Calculated properties

HSE06 run on monoclinic HfO2 [P21/c], In on Hf's site next to N on O's site, charge -1, spin 1/2, on the O site with 3 Hf at a mean 2.08 Å, about C1 symmetry, nucleus: Hf with 6 O at 2.04 to 2.23 Å and 1 N at 2.10 Å, 2.1 Å from the atom with the most spin (remark: this charge is never the stable one; the isotropic part lacks core polarization) finished: principal ¹⁷⁷Hf hyperfine value (smallest in size) = -23.5 MHz, principal ¹⁷⁷Hf hyperfine value (middle in size) = -25.9 MHz, principal ¹⁷⁷Hf hyperfine value (largest in size) = -27.6 MHz